Calculated properties

Calculations on Pt3S2Se4 (C2/m) with DFT-PBEsol yield a lattice parameter along the a axis of 11.60 Å, a b-axis lattice constant of 3.694 Å, a c lattice constant of 8.037 Å, a density of 9.328 g/cm³, a mean nearest-neighbor separation of 2.454 Å and a lattice angle β of the conventional cell of 93.61 °. With HSE03, we obtain for PtSnSSe₃ (C2/m) a computed band gap of 0.75 eV. With DFT-PBEsol, we obtain for neutral Li on the Hf site in MoHfLi₂O₆ (R3) (supercell size: 40 atoms, reference: pure elements) a formation enthalpy of 11.12 eV. With DFT-PBE, we obtain for a B dopant on a C site in AlWNbC (P6̄m2) (1-in-8 replacement) a lattice parameter along the a axis of 3.084 Å, a c lattice constant of 13.66 Å, an avg. dopant–NN distance (6 neighbors) of 2.178 Å and a volume change per atom of 0.484 %. With HSEsol, we obtain for the (010) surface plane of Sb₂SeTe₂ (Cm) (thickness t = 8.4 Å) an ionization potential (IP) of 5.38 eV. Calculations on Ni₂SrAs₂ (I4/mmm) with MACE-MPA-0 (machine-learned potential) yield a ΔH_f of -0.66 eV/atom. Calculations on the (100) surface plane of Cd₄MgTe₅ (Imm2) (thickness t = 4.7 Å) with DFT-PBE yield a computed band gap of 2.08 eV. With DFT (r2SCAN), we obtain for a Zr dopant on a W site in Mo₂W (P3̄m1) (1-in-9 replacement) a density of states within about 0.4 eV of the Fermi energy of 0.531 states/eV per atom. Calculations on neutral F at an interstitial site in eskolaite (chromium(III) oxide) (40 atoms per supercell) with vdW-DF2 yield a computed maximum bandgap in the neighbourhood of the Fermi energy of 0.993 eV and a computed HOMO-LUMO gap of 0.993 eV. In the lab, undoped Cr2O3 (R-3c) shows a band gap of 3.3 eV (crystalline). Calculations on a neutral H self-interstitial in cotunnite-type calcium hydride (24-site supercell, μ_Ca at the Ca-rich limit) with DFT-PBE yield a formation enthalpy of 2.58 eV. With DFT-PBEsol, we obtain for InGaBi2 (P3m1) a lattice parameter along the a axis of 4.601 Å, a c lattice constant of 7.594 Å, a density of 7.185 g/cm³, a mean nearest-neighbor separation of 2.790 Å and a shortest nearest-neighbor distance of 2.752 Å. With DFT-PBEsol, we obtain for Al₄Ga₄P₇As (P3m1) a lattice parameter along the a axis of 3.867 Å and a c lattice constant of 25.45 Å.